Crystal; Space group; Case; Method; Remark; Mean atomic volume [Å³ per atom]
Bi8Ru4PdNi3; P-3m1, no. 164; -; PET-OMat-S (machine-learned potential); -; 20.9
Fe2Ni9As; P4/mmm; at 7.5 GPa; r²SCAN; -; 10.6
HfZr2Se6; P-3m1; -; r²SCAN; -; 23.5
Be3Zn2CdSe3Te3; Cm; -; GGA-PBEsol; -; 23.2
AgSnBi; I4mm; -; r2SCAN+rVV10; -; 24.9
CH4 (methane); I-43m, no. 217; -; r2SCAN+D3(BJ); doubtful: two programs disagree under rev-vdW-DF2; 8.7
VTiGe2; Pmm2, no. 25; +1.5% biaxial strain in the (100) plane; PET-OMAD-S (machine-learned potential); -; 14.9
ordered Zr0.75Ti0.25Se2; R-3m, no. 166; at 1 GPa; r2SCAN+D3(BJ); -; 24.6